DFT results

rutile TiO2 with 1 Ti replaced by Ge in a supercell of 8 formula units, pseudomorphic (101) film on MoO2, P1 symmetry, referred to the ideal rutile axes | PBEsol (remark: not checked against measurements; the cell is polar, so this may be a frozen ferroelectric's response; undoped rutile TiO2 comes out much too soft; includes local shifts around the defects) | ionic polarization from formal charges: 2.9 μC/cm²
anatase TiO2 with 1 Y for Ti and 1 Ta for Ti in 16 formula units, lowest arrangement found, stress-free, space group P1, the ideal anatase cell's axes a ≤ b | PBEsol (remark: not checked against measurements; the cell is polar, so this may be a frozen ferroelectric's response; includes local shifts around the defects) | ionic polarization from formal charges: 2.5 μC/cm²
TiO2 (rutile), (101) film at +0.5% biaxial strain, space group P21/c, the ideal rutile cell's axes | LDA (remark: not checked against measurements; undoped rutile TiO2 comes out much too soft) | ionic polarization from formal charges: 0.0 μC/cm²
(Bi, Ta) co-doped rutile TiO2 with 1 Bi and 1 Ta on Ti sites in 8 formula units, most stable of the configurations tested, unstressed, monoclinic Cm, axes as in ideal rutile with a ≤ b | PBEsol (remark: not checked against measurements; the cell is polar, so this may be a frozen ferroelectric's response; undoped rutile TiO2 comes out much too soft; includes local shifts around the defects) | ionic polarization from formal charges: 15.4 μC/cm²
rutile-type TiO2 with 2 substitutional Ga on the Ti sublattice and 1 vacancy on the O sublattice per 8-formula-unit cell, pseudomorphic (110) film on RuO2, lowest-energy arrangement identified, space group P1, parent rutile axes, a ≤ b | PBEsol (remark: not checked against measurements; for one orientation of the dopants; the cell is polar, so this may be a frozen ferroelectric's response; undoped rutile TiO2 comes out much too soft; includes local shifts around the defects) | ionic polarization from formal charges: 19.4 μC/cm²
Sr-site-substituted SrTiO3 in the perovskite structure (3 Ba per 4 f.u.), lowest arrangement found, (001) film clamped to the lattice of SrMoO3, space group Pm, pseudocubic axes a ≤ b | r2SCAN+rVV10 (remark: not checked against measurements; for one orientation of the dopants; the cell is polar, so this may be a frozen ferroelectric's response; omits the quantum motion that keeps real SrTiO3 non-polar; includes local shifts around the defects) | ionic polarization from formal charges: 20.7 μC/cm²
anatase TiO2 with 3 Ti replaced by Te in a supercell of 8 formula units, P1, one SQS, σij = 0, ideal anatase frame with a ≤ b | LDA (remark: not checked against measurements; the anatase cell is partly reconstructed; the cell is polar, so this may be a frozen ferroelectric's response; includes local shifts around the defects) | ionic polarization from formal charges: 12.3 μC/cm²
rutile-type TiO2 with 2 substitutional Al on the Ti sublattice and 1 vacancy on the O sublattice per 8-formula-unit cell, min-energy config. found, (101) film, 50% of full strain to SnO2 lattice, SG P1, ideal rutile axes | PBEsol (remark: not checked against measurements; the cell is polar, so this may be a frozen ferroelectric's response; undoped rutile TiO2 comes out much too soft; includes local shifts around the defects) | ionic polarization from formal charges: 17.8 μC/cm²
Sr-site-substituted SrTiO3 in the perovskite structure (3 Ba per 4 f.u.), lowest arrangement found, (111) film clamped to the lattice of SrRuO3, space group Pm, pseudocubic axes a ≤ b ≤ c | PBEsol (remark: not checked against measurements; for one orientation of the dopants; the cell is polar, so this may be a frozen ferroelectric's response; omits the quantum motion that keeps real SrTiO3 non-polar; includes local shifts around the defects) | ionic polarization from formal charges: 17.6 μC/cm²
TiO2:Al,H (rutile, 1 Al_Ti + 1 H_i in 8 f.u.), pseudomorphic (110) film on SnO2, lowest-energy arrangement identified, space group P1, parent rutile axes, a ≤ b | r2SCAN+rVV10 (remark: not checked against measurements; the cell is polar, so this may be a frozen ferroelectric's response; undoped rutile TiO2 comes out much too soft; includes local shifts around the defects) | ionic polarization from formal charges: 17.2 μC/cm²
rutile TiO2 with 1 Y for Ti and 1 Ta for Ti in 8 formula units, lowest arrangement found, stress-free, space group Cm, the ideal rutile cell's axes a ≤ b | r2SCAN+rVV10 (remark: not checked against measurements; the cell is polar, so this may be a frozen ferroelectric's response; undoped rutile TiO2 comes out much too soft; includes local shifts around the defects) | ionic polarization from formal charges: 4.2 μC/cm²
Sr-site-substituted SrTiO3 in the perovskite structure (1 Cd per 8 f.u.), fully optimized at 0 GPa, space group P-4m2, pseudocubic axes chosen so that a ≤ b ≤ c | LDA (remark: not checked against measurements; functionals disagree on whether it's polar; omits the quantum motion that keeps real SrTiO3 non-polar; includes local shifts around the defects) | ionic polarization from formal charges: 0.0 μC/cm²